| Crystal | Case | Functional | Bader charge of the reacting Ru atom at the transition state [e] | Bader charge of the reacting Hf atom at the transition state [e] |
|---|---|---|---|---|
| clean ruthenium (0001) surface | reaction HfCp2Me2 → Hf(C5H5)Me2* + C5H5* (HfCp2Me2 = bis(cyclopentadienyl)dimethylhafnium), surface cell area 1.01 nm² | r2SCAN+rVV10 | 0.00 | 1.93 |